Calculated properties

Formula, Symmetry, System, experiment, Theory, Remark, Result
MnIrPtGa, I-4m2, -, -, r²SCAN with spin–orbit coupling, -, orbital moment per Mn atom (M ∥ a) 0.045 μ_B
CuB0.125Ga0.875Se2, "I-42d, #122", disordered solid solution, -, DFT-HSE06, -, computed band gap bowing parameter 0.90 eV
Na5TeO6, "C2/m, #12", -, -, DFT-r2SCAN, -, spin-wave stiffness coefficient 188 meV Å²; exchange stiffness parameter 0.51 pJ/m
La4AuIn, P21/m, -, -, DFT-r2SCAN, -, principal EFG component V_zz at the Au site 33.2 ×10²¹ V/m²; Au quadrupolar asymmetry parameter η_Q 0.32; magnitude of the Au quadrupole coupling constant 440 MHz; highest-frequency Au NQR line 224 MHz
Rb5AuO2, "Cmcm, #63", Au-197 Moessbauer spectrometry, -, r²SCAN+rVV10, -, quadrupolar splitting for Au 0.10 mm/s; principal EFG component V_zz at the Au site 0.99 ×10²¹ V/m²; Au quadrupolar asymmetry parameter η_Q 0.12
WNi2Ir, "Pmmn, #59", Ir-193 Moessbauer spectrometry, -, DFT-r2SCAN, -, quadrupolar splitting for Ir 1.71 mm/s; principal EFG component V_zz at the Ir site 10.6 ×10²¹ V/m²; Ir quadrupolar asymmetry parameter η_Q 0.54
Ba2Y(CO3)2F3, "Pbcn, #60", "sulfur atom occupying a fluorine lattice site (SF), 8d (0.09, 0.15, 0.58), at the defect's most favourable chemical potentials", -, r²SCAN with HSE06 band edges, further charges may be stable, "defect formation energy ΔH_D,q (q = +2, E_F = E_V) -1.01 eV; defect formation energy ΔH_D,q (q = +1, E_F = E_V) -0.11 eV"
rhombohedral lanthanum aluminate, -, nitrogen-vacancy pair (NO–VO), -, DFT-HSE06, -, transition level ε(0/-) measured from the VBM 4.10 eV; transition level ε(0/-) measured down from the CBM 1.36 eV
ScGaMoO6, "P42nm, #102", -, -, DFT-r2SCAN, -, electron polaron effective mass 3.0 m_e
ZnO, F-43m, -, band gap 3.27 eV (zinc blende), GW (G0W0@r²SCAN), -, computed band-gap energy 3.0 eV
BaLaAu2Sb2, P63/mmc, -, -, r²SCAN+rVV10, -, principal EFG component V_zz at the Au site 17.1 ×10²¹ V/m²; Au quadrupolar asymmetry parameter η_Q 0.00; magnitude of the Au quadrupole coupling constant 226 MHz; highest-frequency Au NQR line 113 MHz
V6PtGa5, "Immm, #71", -, -, DFT-r2SCAN, -, principal EFG component V_zz at the Pt site -24.9 ×10²¹ V/m²; Pt quadrupolar asymmetry parameter η_Q 0.26